crystal, symmetry, theory, remark, magnetic moment [μB/atom], expt.
rhombohedral LaFeO3, R-3c, vdW-DF2, -, 0.6, "LaFeO3 (orthorhombic perovskite, Pnma): saturation moment per atom = 0.0088 μB (single crystal, in a saturating field, weak ferromagnetic moment of canted antiferromagnet, bulk)"
Al₂Mn₃Sn, No. 164, r²SCAN, -, 1.6, -
Co₃Hf₂Ir, No. 166, HISS, -, 0.6, -
Br₂GdH, No. 194, PBEsol+U+SOC, -, 1.7, -
CaCrOS, No. 36, GGA-PBEsol, -, 0.0, -
triclinic copper(II) tungstate, -, HSE, not the ground state, 0.2, -
Al₃Li₂NiY₃, No. 189, HSE, -, 0.2, -
Ag₂Rh₃Zn, No. 123, GGA-PBEsol, -, 0.1, -